Crystal & Symmetry & System & Theory & Density of states within about 0.4 eV of the Fermi level [states/eV per atom] \\
\hline
Pb$_3$C$_2$Ge & P3m1, trigonal & B dopant on a C site (B$_{\mathrm{C}}$) (site 2 of 2), 25% B-doped & DFT (PBE) & 0.274 \\
AuYGe & Cmc2$_1$, orthorhombic & Zr dopant on an Y site (Zr$_{\mathrm{Y}}$), 1 out of 8 & DFT (r2SCAN) & 0.263 \\
rock-salt zirconium carbide & - & - & WC & 0.159 \\
molybdenum phosphide (MoP) & P3m1, trigonal & neutral Mo vacancy defect (Vac$_{\mathrm{Mo}}$), supercell of 36 atoms & DFT (LDA) & 0.411 \\